Simulation summary

DD-RSH-CAM predicts that W_Ta in Li4TaNb3O12 (space group R3) has a zero-phonon line energy E_ZPL for capture of a hole by the defect with charge 0 of 4.68 eV, a Franck–Condon relaxation energy on hole trapping by the 0 charge state of 1.17 eV, a mean phonon energy Eph for capture of a hole by the 0 charge state of 91 meV, a lower bound on the Huang–Rhys factor S for hole capture in charge state 0 of 12.9, a classical hole capture barrier (q = 0) of 2.64 eV and a vertical emission energy for radiative hole capture by the 0 state of 3.51 eV.